First-principles data

## SiNF (Pmn2_1)
r²SCAN and r²SCAN+rVV10 results
total (electronic + ionic) dielectric constant: 5.3

## NiSbF5 (P-1)
r²SCAN+U and HSE06 results
total (electronic + ionic) dielectric constant: 11.2

## BaTe3O7 (P2_1/c)
r²SCAN results
total (electronic + ionic) dielectric constant: 19.9

## Sr2HoMoO6 (P2_1/c)
r²SCAN+U and HSE06 results
total (electronic + ionic) dielectric constant: 27.6

## BaCo2(AsO4)2 (R-3)
r²SCAN+U and HSE06 results
total (electronic + ionic) dielectric constant: 10.7

## SiS2 (P2_1/c)
r²SCAN and r²SCAN+rVV10 results
total (electronic + ionic) dielectric constant: 5.7

## TlSrVO4 (P212121)
r²SCAN results
total (electronic + ionic) dielectric constant: 16.3

## RbScCr2O8 (P-3m1)
r²SCAN results
remark: has imaginary modes
total (electronic + ionic) dielectric constant: 9.2